crystal, symmetry, theory, result
Ca3Pt4Ga2, No. 12, DFT-r2SCAN, spectral width of the indefinite-permittivity range 0.00 eV; average interband dielectric loss factor ε″ over the 800–2500 nm band 34
AuP2, No. 65, DFT-r2SCAN, mean Bader basin volume V_Bader of Au 22.3 Å^3; mean Bader basin volume V_Bader of P 17.5 Å^3
MgTe3O8, No. 15, DFT-r2SCAN, hole eff. mass (11° from a) 0.53 m_0; b-axis hole effective mass 1.7 m_0; m* of holes at 11° from the normal to (001) 3.0 m_0
Ca2Ti6O11N2, Cm, DFT-r2SCAN, splitting of the top two valence bands 0.44 eV
Mn5O9F, No. 1, r2SCAN+U+rVV10, intralayer electron effective mass 1.6 m_0; electron effective mass for density of states calculations 1.7 m_0; effective density of states at the conduction band edge at 300 K 5.5e+19 per cm³; separation between the lowest conduction band and the next one of the same spin 0.16 eV; energy separation to the opposite-spin conduction band minimum 1.03 eV; mh 11 m_0
AgZnRhF6, No. 163, DFT-r2SCAN, splitting of the top two valence bands 0.00 eV
Cu3In, I4/mmm, DFT-r2SCAN, 3d orbital population per Cu atom (occupied states) 9.8; occupied Cu 3d band center relative to the Fermi level -3.25 eV; 5s orbital population per In atom (occupied states) 1.3; occupied In 5s band center relative to the Fermi level -6.60 eV; 5p orbital population per In atom (occupied states) 2.8; occupied In 5p band center relative to the Fermi level -3.78 eV
C16H28N2NiO8, No. 2, r2SCAN+rVV10, shortest H–C bond length 1.09 Å; shortest C–O bond length 1.24 Å; shortest N–C bond length 1.48 Å; shortest Ni–O bond length 2.00 Å